Simulation summary

[ωB97X-D3(BJ)] transition state of the gas-phase reaction MoOCl4 + SiF(OSiH3)3 → Mo(OSi(OSiH3)3)Cl4F, singlet path; second reactant: a molecular model of a fluoride; surface modeled: silica: Si-F distance (breaking bond) = 1.86 Å, Si-F Mayer bond order (breaking bond) = 0.55, Mo-F distance (forming bond) = 2.15 Å, Mo-F Mayer bond order (forming bond) = 0.32, Si-O distance (forming bond) = 1.90 Å, Si-O Mayer bond order (forming bond) = 0.57
[HISS + transition-state theory with a kT/h prefactor] silicon dangling bond back-bonded to three nitrogen atoms near the interface of Si3N4 on polar GaN faces, 1.0 Å into the amorphous Si3N4 from interface 2, the N face, (000-1), of GaN against Si3N4, total charge 0, reaction: Si• + H2 → Si-H + H (remark: one path at one site in one model; not checked against measurements): log10 of the zero-point-corrected forward rate per second (at 125 °C) = 7.6, log10 of the zero-point-corrected forward rate per second (at 400 °C) = 10.0
[LAK on r2SCAN geometries] indium zinc oxide (amorphous, 1 In per 2 Zn), O atom (bonded to 1 In and 3 Zn; 3.79 Å from the defect) at an O vacancy (charge +2; the missing O was bonded to 1 In and 3 Zn; nearest metals In at 2.3 Å, Zn at 2.4 Å, Zn at 2.5 Å, Zn at 2.7 Å and Zn at 3.3 Å) (remark: such values missed their lab check; a learned potential made the glass): quadrupole coupling C_Q of ¹⁷O = 2.11 MHz
[ωB97X-D3(BJ)] gaseous V(O)Me2, name: dimethyloxovanadium: V-O distance = 1.558 Å, V-C distance (center to ligand) = 2.030 Å, C-V-C angle = 112 degrees, C-V-O angle = 111 degrees
[r2SCAN+rVV10] otherwise hydrogen-covered silicon (110) surface, reaction H2S(g) → SH* + H* (dissociative adsorption) at two bonded surface atoms (bare Si and bare Si), surface supercell of 1.25 nm²: S-Si distance at the transition state (a bond that the reaction forms) = 2.32 Å, H-Si distance at the transition state (a bond that the reaction forms) = 2.13 Å, S-H distance at the transition state (a bond that the reaction breaks) = 1.50 Å, lower bound on the transition state's imaginary frequency = 385 cm-1
[r²SCAN] amorphous oxide with a metal composition of In:Ga:Zn = 5:1:6, In atom (with a share of the trapped electrons; neighbours O at 2.08, 2.16, 2.27 and 2.30 Å; nearest metal Ga at 2.85 Å; 1.77 Å from the defect) at an O vacancy (charge 0; the missing O was bonded to 1 In, 1 Ga and 2 Zn; nearest metals Ga at 1.7 Å, In at 1.8 Å, Zn at 1.9 Å, Zn at 2.8 Å and Zn at 2.9 Å) (remark: a learned potential made the glass): gain of s electrons in the atom's sphere (relative to the same atom without the defect) = 0.11
[LAK on r2SCAN geometries] non-crystalline InGaZnO4, O atom (of a hydroxyl; neighbours Ga at 1.87 Å (which has 5 O), In at 2.09 Å (6 O); H at 0.995 Å; 1.0 Å from the defect) at an O vacancy holding two H (charge +2; as one H on metal and a hydroxyl; the missing O was bonded to 2 In, 1 Ga and 1 Zn; nearest metals In at 2.0 Å, Zn at 2.1 Å, Ga at 2.3 Å, In at 2.8 Å and Zn at 3.2 Å) (remark: such values missed their lab check; a learned potential made the glass): quadrupole coupling C_Q of ¹⁷O = 5.91 MHz, field-gradient asymmetry η = 0.76
[CCSD(T)//ωB97X-D3(BJ)] the gas-phase ion-pair formation e⁻ + tBu → CMe2⁺ + CH3⁻ + e⁻, parent molecule: tert-butyl radical (remark: not checked against measurements): thermochemical threshold energy at 0 K = 11.59 eV
[ωB97X-D3(BJ)] gas-phase reaction Al(CH3CH(CH3)O)(CH3)2 + cyclo[NHSiH2NHSiH2] → Al(NHSiH2NHSiH2OCH(CH3)2)(CH3)2, second reactant: a molecular model of a silazane ring of two Si; surface modeled: silicon nitride (remark: the new group bends back onto the metal, which a surface may not allow; the bond is only partly broken in the product): Al-O distance (broken bond, in the product) = 1.95 Å, Al-O Mayer bond order (broken bond, in the product) = 0.44, Al-N distance (new bond in the product) = 1.84 Å, Al-N Mayer bond order (new bond in the product) = 0.91, Si-O distance (new bond in the product) = 1.71 Å, Si-O Mayer bond order (new bond in the product) = 0.84
[transition-state theory on ωB97M-V//r2SCAN+rVV10] amorphous SiO2 with 4.1 OH/nm², tetrakis(tert-butoxo)hafnium adsorbed on a full inhibitor layer of acetic acid (bound by AcOH + OH* → C2H3O2* + H2O; 3.4 per nm²), supercell area of 1.45 nm² (remark: not checked against measurements; one patch of a glass that a learned potential made; the slab has a lower form; with estimated vibrations): Arrhenius activation energy of molecular desorption (250 °C) = 1.30 eV, log10 of the rate constant of molecular desorption in s⁻¹ (150 °C) = 7.3, log10 of the rate constant of molecular desorption in s⁻¹ (250 °C) = 10.3, log10 of the rate constant of molecular desorption in s⁻¹ (350 °C) = 12.3
[HSE] beta-Ga2O3 in C2/m, Zn dopant on a Ga site, global-minimum configuration found for each charge state (remark: not checked against measurements): lowest principal value of the elastic dipole (positive if it expands the crystal) (charge -1, Fermi level at the valence band top) = 4.4 eV, middle principal value of the elastic dipole (positive if it expands the crystal) (charge -1, Fermi level at the valence band top) = 4.6 eV, highest principal value of the elastic dipole (positive if it expands the crystal) (charge -1, Fermi level at the valence band top) = 5.4 eV
[harmonic transition-state theory on r2SCAN+rVV10//rev-vdW-DF2] the reaction C2H6* → 2 CH3* on Hf/N-terminated HfN(100) (remark: the same calculation in rev-vdW-DF2 missed its lab check on barriers; the program warned about an electronic state): log10 of the forward rate constant in s⁻¹ (200 °C) = -10.1, log10 of the forward rate constant in s⁻¹ (300 °C) = -6.2, log10 of the forward rate constant in s⁻¹ (400 °C) = -3.4, log10 of the backward rate constant in s⁻¹ (300 °C, per site at unit coverages) = -15.9, log10 of the reaction probability per collision from the gas (300 °C) = -17.5
[transition-state theory on optB88-vdW//r2SCAN+rVV10] amorphous HfO2 with 6.7 OH/nm², reaction O-H* + SiMe3(NEt2) → O-SiMe3* + HNEt2 (SiMe3(NEt2) = (diethylamino)trimethylsilane), supercell area 1.19 nm², p_gas = 10 Pa (remark: r2SCAN+rVV10 missed its lab check on sticking probabilities; one patch of a glass that a learned potential made; the saddle covers only part of the step): Arrhenius activation energy of the reaction from the adsorbed state (250 °C) = 0.84 eV, log10 of the rate constant of the reaction from the adsorbed state in s⁻¹ (250 °C) = 2.8, log10 of the reverse rate constant in s⁻¹ (250 °C) = -1.1, log10 of the reaction probability per collision (250 °C) = -5.8
[ωB97X-D3(BJ)] gaseous VI2, name: vanadium diiodide: V-I distance (center to ligand) = 2.541 Å, I-V-I angle = 180 degrees
[DD-RSH-CAM] rhombohedral YOF in R-3m, Mo dopant on an Y site (remark: less sure for a partly filled d or f shell; the host's gap may be too wide): transition level above valence band (+3/+2) = 2.89 eV, transition level below conduction band (+3/+2) = 5.63 eV, transition level above valence band (+2/+1) = 3.63 eV, transition level below conduction band (+2/+1) = 4.90 eV, transition level above valence band (+1/0) = 5.40 eV, transition level below conduction band (+1/0) = 3.12 eV
[r2SCAN+rVV10] polar orthorhombic (Pca21) Hf0.5Zr0.5O2 with Ce on 6.25% of the cation sites, (001) film at +1% biaxial strain, one quasi-random Hf15Zr15Ce2O64 cell, uniform polarization reversal with oxygen crossing the cation planes, through Pbcm (remark: not checked against measurements): switching barrier = 150.3 meV per formula unit, energy of the reversed state relative to the start, with the dopants left in place = 0.1 meV per formula unit, spontaneous polarization (half the charge switched along c) = 69.8 μC/cm²